Calculated properties

HSE06 gives Ti2TaAl5 (space group Pmmm, orthorhombic) (remark: doubtful: it includes the strain energy of another functional's geometry) an E_f of -0.44 eV atom⁻¹.
r²SCAN predicts that LaAgAu3 (space group Imm2, orthorhombic) has an E_f of -0.55 eV atom⁻¹.
HSE06 predicts that InGa4P4Sb (space group R3m, rhombohedral) (remark: doubtful: it includes the strain energy of another functional's geometry) has an E_f of -0.38 eV atom⁻¹.
PBEsol gives PtBiTe (space group Pmn21) an E_f of -0.33 eV atom⁻¹.
PBEsol gives Na6In2As3P (space group Cm, monoclinic) an E_f of -0.38 eV atom⁻¹.
PBEsol predicts that NaLa2InTe4 (space group P2/m) has an E_f of -1.18 eV atom⁻¹.
r²SCAN+D3(BJ) predicts that RbK3Zn2Se4 (space group Cm, monoclinic) has an E_f of -1.23 eV atom⁻¹.
LDA predicts that Tl2SbBi (space group I-42d, tetragonal) (remark: doubtful: it includes the strain energy of another functional's geometry) has an E_f of 0.20 eV atom⁻¹.
PET-OMAD-S (machine-learned potential) gives CdSiSb2 (space group I-42d) an E_f of 0.08 eV atom⁻¹.
LDA predicts that HfTaSi2O7 (space group C2, monoclinic) (remark: doubtful: it includes the strain energy of another functional's geometry) has an E_f of -2.97 eV atom⁻¹.
vdW-DF3-opt2 gives RbKZn2P2 (space group P-3m1, trigonal) an E_f of -0.47 eV atom⁻¹.
r²SCAN+D3(BJ)-ATM predicts that BaSrBiSbO6 (space group Cm, monoclinic) has an E_f of -2.27 eV atom⁻¹.
PBEsol gives Ti4BN3 (space group Pm-3m, cubic) an E_f of -1.62 eV atom⁻¹.
r²SCAN gives IrAuCu2 (space group R3m, rhombohedral) an E_f of 0.15 eV atom⁻¹.
PBEsol gives Ru2Ni (space group P-62m, hexagonal) an E_f of 0.11 eV atom⁻¹.
LDA predicts that Ag2InGa (space group P4/mmm, tetragonal) has an E_f of 0.02 eV atom⁻¹.
r²SCAN+SOC gives Mo2SbP (space group Pmn21) an E_f of -0.20 eV atom⁻¹.
LDA gives ZrNi2Zn3 (space group P6/mmm, hexagonal) an E_f of -0.38 eV atom⁻¹.
PET-MAD-S 1.6 (machine-learned potential) gives HfTiZn2 (space group P4mm, tetragonal) an E_f of -0.15 eV atom⁻¹.
r²SCAN predicts that Lu5In (space group P4/mmm, tetragonal) has an E_f of -0.16 eV atom⁻¹.
LDA gives Hf3TiC2N2 (space group P4/mmm, tetragonal) an E_f of -1.63 eV atom⁻¹.
PBEsol gives CuZnInSe3 (space group Cm, monoclinic) an E_f of -0.48 eV atom⁻¹.
HSE06 predicts that Y3Zr (space group Pm-3m, cubic) has an E_f of 0.18 eV atom⁻¹.
LDA predicts that GaAlAsN (space group P3m1) has an E_f of -0.34 eV atom⁻¹.